Simulation summary

trigonal Au2AlRhO4 [P-3m1, trigonal]; r²SCAN; cell volume per atom: 11.9 Å³ per atom
monoclinic YRuO4 [P21/c, monoclinic]; r²SCAN; lowest zone-centre optical mode frequency: 70 cm^-1
Cu3Mg2SbO6 [R-3c]; Boltzmann equation in r2SCAN; Wigner coherence term as a fraction of the total lattice thermal conductivity at room temperature (r2SCAN, Boltzmann transport): 2.78 %; max-to-min anisotropy ratio of the phonon thermal conductivity at room temperature from r²SCAN BTE calculations: 1.23; κ_lat along the lowest-conductivity axis (T = 300 K, BTE, r²SCAN): 14.37 W/(m K); mean relative phonon linewidth at room temperature (BTE, r2SCAN): 1.14 %; average lattice thermal conductivity at room temperature from the Boltzmann transport equation with r2SCAN: 15.47 W/(m K)
hexagonal Ba4Al8O15 [P6322, hexagonal]; r2SCANh; cell volume per atom: 15.1 Å³ per atom
Nb12RhGe3 [Fm-3], spin-orbit: if heavy; isotropic Eliashberg theory in r2SCAN; Tc (isotropic Migdal–Eliashberg): 11.5 K
ZnNi4O5 [C2/m]; r2SCAN+U; incompressibility: 209 GPa
KBaBiUO7 [Imma], temperature: 900, carriers: electrons, doping: 19; AMSET, without screening, in r2SCAN with spin-orbit coupling; μe (AMSET, 900 K): 1 cm²/(V s); thermoelectric power from AMSET for 10¹⁹ electrons/cm³ at 900 K: -573 μV K⁻¹; maximum n-type power factor at 900 K (AMSET): 2.7 μW/(cm K²)
orthorhombic LiY2Mg2AlB12 [Pnma, orthorhombic], (1 0 1) face; r²SCAN; workfunction: 3.69 eV
Sc2TeS2 [Immm], temperature: 300; r2SCAN+rVV10; lattice thermal conductivity along the c axis at room temperature (BTE, r2SCAN): 4.56 W/(m K)
cubic NaCaAg2 [Fm-3m, cubic]; r²SCAN; formation energy from the elements: -0.12 eV/atom
VWO4 [P-1], gap: HSE06, wavelength: 633, thickness: 200; r2SCAN+U; calculated Kane energy EP of the lowest direct interband transition: 0.00 eV
BaHf2Sn4 [I4/mmm]; r²SCAN; cell volume per atom: 25.9 Å³ per atom